Simulation summary

Formula, Case, Theory, Remark, Result
"W(CO)6 adsorbed on AlN(0001), with NH2 on three in four of the top Al atoms and NH3 on the rest", "coverage 1.00 per nm², intact", r2SCAN+rVV10, the slab has an unscreened polarization field, adsorption-induced deformation energy of the surface 0.01 eV; ΔE_def of the adsorbate 0.01 eV; adsorbate-surface interaction energy relative to the deformed fragments -0.50 eV; non-local van der Waals contribution to the adsorption energy -0.35 eV
"dehydrated a-SiO2 (strained, exposed Si sites, 1.4 free OH nm⁻²)", "C atom (bonded to H and 2 N; C-N 1.33 Å) of intact adsorbed 1,2,4-triazole, adsorbate coverage of 0.69 per nm²", r2SCAN on r2SCAN+rVV10 geometries, "one small patch, and a learned potential made the glass; the surface is metastable, as it has a lower form; less sure, as electrons probably drifted into a level that the hole pulls down", "C Bader charge (core-hole state, incl. hole charge) -0.12 e; Bader electrons gained by the adsorbate upon core-hole creation (overestimates the charge transfer) 0.16"